{"formula": "cubic GaAs", "sg": "F-43m", "case": "Fe substituting for Ga at an undissociated screw dislocation, Burgers vector 1/2⟨110⟩, line along ⟨110⟩, core structure: glide set, reconstructed with a double period, one defect per 16.0 Å of line", "xc": "r²SCAN", "nearest-neighbor distance of Fe at the dislocation core, charge state -1 [Å]": 2.46, "Löwdin charge on Fe at the dislocation core in charge state -1 [e]": 0.97, "Hirshfeld magnetic moment of Fe at the dislocation core in charge state -1 [μ_B]": 3.37, "lowest-energy site to core center distance (q = -1) [Å]": 2.8, "excess Voronoi volume of its most stable site in the clean dislocation core, for charge state -1 [%]": 5.6}
{"formula": "one Cl atom replacing one O atom in amorphous In-Ga-Zn oxide (In:Ga:Zn atomic ratio 1:3:6)", "case": "O site originally coordinated by Ga (1.83 Å), Zn (2.04 Å) and In (2.13 Å)", "xc": "r²SCAN", "remark": "a learned potential made the glass; not checked against measurements; one site in one model", "Fermi level, counted upwards from the conduction band minimum, at which the ion takes two electrons and parts into a neutral O vacancy and a distant ion (charge +1) [eV]": 0.75}
{"formula": "monoclinic ZrO2", "sg": "P21/c", "case": "Ti on Zr's site next to interstitial F, charge -2, spin 1/2, about C1 symmetry, nucleus: O with 2 Zr at 2.04 to 2.07 Å, 1 Ti at 2.13 Å and 1 F at 2.30 Å, 2.13 Å from the atom with the most spin", "xc": "HSE06", "¹⁷O A-tensor eigenvalue of smallest magnitude [MHz]": -1.98, "¹⁷O HFC principal value A_ii (second largest in magnitude) [MHz]": 3.22, "largest-magnitude principal value of the ¹⁷O hyperfine tensor [MHz]": 3.75, "core-polarisation term of the isotropic ¹⁷O HFCC [MHz]": 0.10}
{"formula": "Ir(111), with a quarter layer of O in fcc hollows (2×2)", "case": "band of the antisymmetric C-H stretch of CH3 bonded to C (2 modes per cell) at the reacting site after the step Ru(EtCp)2 → C14H17Ru* + H* (Ru(EtCp)2 dissociates at a C-H bond of an ethyl's CH3), cell area 1.0 nm²", "xc": "r2SCAN+rVV10", "remark": "the product may have lower forms", "mean bond distance of the stretching bonds [Å]": 1.094, "longitudinal Cartesian force constant between the bonded atoms [eV/Å²]": 29.8}
{"formula": "antipolar orthorhombic (Pbca) ZrO2 with Sc on 6.25% of the cation sites and V on 6.25% of the cation sites", "case": "stress-free, one quasi-random Zr28Sc2V2O64 cell", "xc": "HSE06 on r2SCAN+rVV10 geometries", "remark": "not checked against measurements", "E − E_Pca2_1 [meV per formula unit]": 25.0}
{"formula": "the reaction cyclo[C(CC)CCHCHCH]* → CCHCHCHCCC* on Al/Ru-terminated RuAl(110)", "xc": "harmonic transition-state theory on rev-vdW-DF2", "remark": "this method missed its lab check on barriers", "log10 of the forward rate constant in s⁻¹ at 200 °C": 4.0, "log10 of the forward rate constant in s⁻¹ at 300 °C": 5.8, "log10 of the forward rate constant in s⁻¹ at 400 °C": 7.1, "log10 k_b(300 °C) in s⁻¹, backward reaction": 5.8}
{"formula": "Rh(111) (clean surface)", "case": "N atom (bonded to 2 C and Hf, and to Rh of the surface; one of 2 alike) of intact adsorbed HfCp(NMe2)3, at a coverage of 1.01/nm²", "xc": "RPBE ΔSCF on r2SCAN+rVV10 geometries", "remark": "not checked against measurements; partly dissociated, with a bond stretched by over 18%", "core-level N 1s binding-energy shift (relative to N bonded to 2 C and Hf in gaseous HfCp(NMe2)3, a mean over 3 such atoms, after adding the adsorbate-free surface's work function) [eV]": 0.79}
{"formula": "fluorinated monoclinic HfO2(-111), with 18.3 F per nm²", "case": "ligand transfer F* + TiCl4 → Cl* + TiFCl3, which hands Cl to a top Hf atom (originally bonded to 5 F and 3 O; already with 2 Cl in place of as many F; already 2.8 Å from its original site), 1.31 nm² cell", "xc": "RPBE//r2SCAN+rVV10", "remark": "r2SCAN+rVV10 missed its lab check on barriers; a higher saddle may lie on the way; a lower path may exist; the barrier may be largely the molecule's release from another site; the starting surface has a lower form; the surface is metastable, as it has a lower form", "energy of the transition state relative to the isolated reactants [eV]": 2.18, "E_a,rev (from the adsorbed products) [eV]": -0.09}